Simulation summary

Task: estimate the HSE12s result for Ti₂SnC (R3m).
Answer: density of states N(E) averaged over approximately EF ± 0.2 eV 0.306 states/eV per atom and average Fermi velocity 6.507 10⁵ m/s

Task: estimate the HSE06 hybrid DFT result for WC-type NbN (+3.6% shear strain between [11-20] and [0001]).
Answer: density of states N(E) averaged over approximately EF ± 0.2 eV 0.033 states/eV per atom, strain energy per atom 10.64 meV per atom and shear stress component 8.863 GPa

Q: What does r2SCAN+rVV10 give for PdTe₂ (P-3m1)?
A: The density of states N(E) averaged over approximately EF ± 0.2 eV is 0.469 states/eV per atom and the average Fermi velocity is 6.706 10⁵ m/s.

Q: What does TM give for Ti₂IrGe₅ (C222)?
A: The density of states N(E) averaged over approximately EF ± 0.2 eV is 0.495 states/eV per atom.

Q: What does r2SCAN+D3(BJ)+SOC give for Y₄AgZn (P4/mmm)?
A: The density of states N(E) averaged over approximately EF ± 0.2 eV is 1.303 states/eV per atom.

Task: estimate the optB86b-vdW result for rutile OsO₂.
Answer: density of states N(E) averaged over approximately EF ± 0.2 eV 0.524 states/eV per atom

Task: estimate the MS2 result for HfTaN (P3m1).
Answer: density of states N(E) averaged over approximately EF ± 0.2 eV 0.220 states/eV per atom and average Fermi velocity 4.837 10⁵ m/s

Task: estimate the DFT (PBEsol) result for TiCu₅ (Cmmm).
Answer: density of states N(E) averaged over approximately EF ± 0.2 eV 0.767 states/eV per atom, G_Hill 52.27 GPa, E_VRH 141.3 GPa, Poisson's ratio from the Hill-averaged bulk and shear moduli 0.352, longitudinal acoustic velocity (polycrystalline average) 5.242 km/s and transverse wave speed cT in a polycrystalline solid 2.508 km/s

Task: estimate the r2SCAN meta-GGA result for LaGaAl (C2/m).
Answer: density of states N(E) averaged over approximately EF ± 0.2 eV 0.421 states/eV per atom, isotropically averaged Drude plasma energy 2.754 eV and ρ0λ averaged over transport directions 27.45 10⁻¹⁶ Ω m²

Q: What does AM05 give for BaCuIn3 (Pm-3m)?
A: The density of states N(E) averaged over approximately EF ± 0.2 eV is 0.670 states/eV per atom.

Q: What does DFT-LDA give for In₄PN₂Sb (Pm)?
A: The density of states N(E) averaged over approximately EF ± 0.2 eV is 0.158 states/eV per atom.

Task: estimate the MVS result for TaMo3 (Immm) (+1.5% shear strain between [010] and [001]).
Answer: density of states N(E) averaged over approximately EF ± 0.2 eV 0.433 states/eV per atom and average Fermi velocity 7.446 10⁵ m/s

Q: What does MS2 give for LiRuPdIn (F-43m)?
A: The density of states N(E) averaged over approximately EF ± 0.2 eV is 0.725 states/eV per atom and the average Fermi velocity is 4.873 10⁵ m/s.

Q: What does LAK give for NbMoPd (P4/nmm) (-1% biaxial strain in the (001) plane)?
A: The density of states N(E) averaged over approximately EF ± 0.2 eV is 0.587 states/eV per atom.

Task: estimate the MS-PBEl result for CaRh₃SiGe (P-6m2) (remark: doubtful).
Answer: density of states N(E) averaged over approximately EF ± 0.2 eV 0.289 states/eV per atom

Task: estimate the r2SCAN meta-GGA result for ZrAgZn2 (Fm-3m).
Answer: density of states N(E) averaged over approximately EF ± 0.2 eV 0.425 states/eV per atom and average Fermi velocity 5.438 10⁵ m/s

Task: estimate the DFT-LDA result for Cd₂GeSiBi₄ (I-4).
Answer: density of states N(E) averaged over approximately EF ± 0.2 eV 0.107 states/eV per atom

Task: estimate the r2SCAN-L result for SrAgSi₃ (I4mm).
Answer: density of states N(E) averaged over approximately EF ± 0.2 eV 0.241 states/eV per atom

Task: estimate the vdW-DF3-opt1 result for TiTaSb (I4/mmm) (+5.4% shear strain between [001] and [110]).
Answer: density of states N(E) averaged over approximately EF ± 0.2 eV 0.632 states/eV per atom, strain energy per atom 5.636 meV per atom and shear stress component 1.784 GPa

Q: What does DFT (PBEsol) give for Ti₃Ru (Cmcm)?
A: The density of states N(E) averaged over approximately EF ± 0.2 eV is 1.015 states/eV per atom, the G_Hill is 59.27 GPa, the E_VRH is 158.3 GPa, the ΔE (vs. Immm phase) is 39.67 meV per atom, the Poisson's ratio from the Hill-averaged bulk and shear moduli is 0.335 and the longitudinal acoustic velocity (polycrystalline average) is 5.976 km/s.

Q: What does MS-B86bl give for Ti₄InGa (C2/m)?
A: The density of states N(E) averaged over approximately EF ± 0.2 eV is 0.772 states/eV per atom.

Task: estimate the r2SCAN+D3(BJ)-ATM result for WNb2Si2 (P4/mbm).
Answer: density of states N(E) averaged over approximately EF ± 0.2 eV 0.517 states/eV per atom

Q: What does DFT (PBEsol) give for Cu₄SnBi (F-43m)?
A: The density of states N(E) averaged over approximately EF ± 0.2 eV is 0.325 states/eV per atom.

Q: What does HSE06 hybrid DFT give for MoPt₆Zn (P4/mmm)?
A: The density of states N(E) averaged over approximately EF ± 0.2 eV is 0.433 states/eV per atom, the G_Hill is 98.11 GPa, the E_VRH is 261.0 GPa, the C11 is 347.9 GPa, the C12 is 225.3 GPa and the C13 is 205.5 GPa.